At the r²SCAN+rVV10 level, layered perovskite Sr5Ti4O13 (Ruddlesden-Popper type) with Ca occupying 2 of the Sr sites in every 2 formula units (lowest arrangement found, stress-free, space group Cc, the ideal Ruddlesden-Popper cell's axes a ≤ b) (remark: not checked against measurements; includes local shifts around the defects) shows a mean polar displacement of Ti along a of 0.021 Å, a mean polar displacement of Ti along b of 0.021 Å and a mean polar displacement of Ti along c of 0.006 Å.

According to DFT-LDA, (Sr + Ta)-doped rutile TiO2 (16-f.u. cell, Ti sites substituted with 1 Sr and 2 Ta) (lowest-energy configuration found, relaxed to zero stress, space group P1, parent rutile axes with a ≤ b) (remark: not checked against measurements; the rutile cell can't hold a distortion that may lower it; undoped rutile TiO2 comes out much too soft; includes local shifts around the defects) has a mean polar displacement of Ti along a of 0.030 Å, a mean polar displacement of Ti along b of 0.006 Å and a mean polar displacement of Ti along c of 0.037 Å.

According to DFT-LDA, Bi-doped anatase TiO2 with 1 Bi on the Ti sublattice and 1 H at interstitial sites per 16 f.u. (lowest-energy config. found, stress = 0, SG Pm, ideal anatase axes a ≤ b) (remark: not checked against measurements; includes local shifts around the defects) has a mean polar displacement of Ti along a of 0.004 Å, a mean polar displacement of Ti along b of 0.000 Å, a mean polar displacement of Ti along c of 0.020 Å and an ionic polarization from formal charges of 4.4 μC/cm².

According to DFT (PBEsol), TiO2 (anatase, 16 f.u.) with Ti partially replaced by 1 Zn and 1 W (Pmm2 symmetry, lowest in energy of the configurations tested, relaxed at zero stress, axes as in ideal anatase (a ≤ b)) (remark: not checked against measurements; includes local shifts around the defects) has a mean polar displacement of Ti along a of 0.000 Å, a mean polar displacement of Ti along b of 0.000 Å, a mean polar displacement of Ti along c of 0.007 Å and an ionic polarization from formal charges of 1.8 μC/cm².

According to DFT-LDA, perovskite (PbTiO3)_8 containing 6 substitutional Zr at Ti positions (single quasirandom supercell relaxed to zero stress, Cc, pseudocubic axes ordered a ≤ b ≤ c) (remark: not checked against measurements; includes local shifts around the defects) has a mean polar displacement of Ti along a of 0.136 Å, a mean polar displacement of Ti along b of 0.136 Å and a mean polar displacement of Ti along c of 0.231 Å.

According to DFT-LDA, perovskite BaTiO3 with 1 In and 1 Nb both substituting for Ti per 8 formula units (stress-free monoclinic Cm phase, most stable ordering found, pseudocubic frame with a ≤ b ≤ c) (remark: not checked against measurements; includes local shifts around the defects) has a mean polar displacement of Ti along a of 0.063 Å, a mean polar displacement of Ti along b of 0.063 Å and a mean polar displacement of Ti along c of 0.130 Å.

At the DFT (PBEsol) level, perovskite BaTiO3 with 6 Nd for Ba and 6 Al for Ti in 8 formula units (one quasi-random cell, stress-free, space group Ama2, pseudocubic axes a ≤ b ≤ c) (remark: not checked against measurements; its symmetry isn't settled; one mode may be slightly unstable; includes local shifts around the defects) shows a mean polar displacement of Ti along a of 0.000 Å, a mean polar displacement of Ti along b of 0.019 Å, a mean polar displacement of Ti along c of 0.019 Å and an ionic polarization from formal charges of 1.2 μC/cm².

According to DFT-LDA, the perovskite phase of PbTiO3 ((111) film at 0% biaxial strain, space group Cm, pseudocubic axes a ≤ b ≤ c) (remark: not checked against measurements) has a mean polar displacement of Ti along a of 0.030 Å, a mean polar displacement of Ti along b of 0.030 Å and a mean polar displacement of Ti along c of 0.231 Å.

According to DFT (PBEsol), rutile TiO2 with 2 In_Ti and 1 V_O per 16-f.u. cell (lowest-energy configuration found, relaxed to zero stress, space group P1, parent rutile axes with a ≤ b) (remark: not checked against measurements; the rutile cell can't hold a distortion that may lower it; undoped rutile TiO2 comes out much too soft; includes local shifts around the defects) has a mean polar displacement of Ti along a of 0.044 Å, a mean polar displacement of Ti along b of 0.051 Å, a mean polar displacement of Ti along c of 0.006 Å and an ionic polarization from formal charges of 11.0 μC/cm².

At the r²SCAN+rVV10 level, an anatase-based superlattice with TiO2 and HfO2 layers parallel to the (001) plane (5 + 1 cation monolayers per repeat, stress-free, C2, a ≤ b along the ideal anatase cell) (remark: not checked against measurements; functionals disagree on whether it's polar) shows a mean polar displacement of Ti along a of 0.003 Å, a mean polar displacement of Ti along b of 0.003 Å, a mean polar displacement of Ti along c of 0.000 Å and an ionic polarization from formal charges of 0.6 μC/cm².

According to DFT-LDA, a BaTiO3-based perovskite alloy with 1 Sr on the Ba sublattice and 1 Zr on the Ti sublattice per 8 formula units (unstressed R3m structure, one quasi-random configuration, a ≤ b ≤ c in pseudocubic notation) (remark: not checked against measurements; includes local shifts around the defects) has a mean polar displacement of Ti along a of 0.085 Å, a mean polar displacement of Ti along b of 0.085 Å and a mean polar displacement of Ti along c of 0.085 Å.

According to r²SCAN+rVV10, perovskite (CaTiO3)_8 containing 1 substitutional Pb at Ca positions (stress-relaxed, space-group Pm, pseudocubic cell edges a ≤ b ≤ c) (remark: not checked against measurements; the perovskite cell's tilts and polarity may come from its cation order; includes local shifts around the defects) has a mean polar displacement of Ti along a of 0.000 Å, a mean polar displacement of Ti along b of 0.044 Å and a mean polar displacement of Ti along c of 0.048 Å.

At the DFT-LDA level, the anatase polymorph of TiO2 with substitution of 1 Ti by Er and 1 O by F in every 16 formula units (Pmm2 symmetry, lowest in energy of the configurations tested, relaxed at zero stress, axes as in ideal anatase (a ≤ b)) (remark: not checked against measurements; functionals disagree on whether it's polar; includes local shifts around the defects) shows a mean polar displacement of Ti along a of 0.000 Å, a mean polar displacement of Ti along b of 0.000 Å and a mean polar displacement of Ti along c of 0.021 Å.

According to DFT (PBEsol), perovskite BaTiO3 with 1 Bi and 1 Li both substituting for Ba per 8 formula units (minimum-energy configuration among those sampled, fully optimized, P4mm symmetry, a ≤ b ≤ c in pseudocubic notation) (remark: not checked against measurements; includes local shifts around the defects) has a mean polar displacement of Ti along a of 0.000 Å, a mean polar displacement of Ti along b of 0.000 Å and a mean polar displacement of Ti along c of 0.239 Å.

According to DFT-LDA, (In + P)-doped rutile TiO2 (16-f.u. cell, Ti sites substituted with 1 In and 1 P) (most stable of the configurations tested, unstressed, monoclinic Cm, axes as in ideal rutile with a ≤ b) (remark: not checked against measurements; undoped rutile TiO2 comes out much too soft; includes local shifts around the defects) has a mean polar displacement of Ti along a of 0.010 Å, a mean polar displacement of Ti along b of 0.010 Å and a mean polar displacement of Ti along c of 0.015 Å.